Calculated properties

Formula  Symmetry  System  Theory  Mean distance to the nearest neighbour [Å]  Distance between the film's outermost nuclei [Å]  Shortest distance between two atoms [Å]
AlGaIn3Sb5  R3m  (11-20) slab, 4.5-Å-thick slab  DFT (r2SCAN)  2.702  3.058  2.603